With r²SCAN+rVV10, we obtain for triclinic RuPd₃P₅ (space group P1) a volume of 16.7 A^3/atom.
With DFT-r2SCAN, we obtain for triclinic AgZn₅C₃ (space group P1) a volume of 13.5 A^3/atom.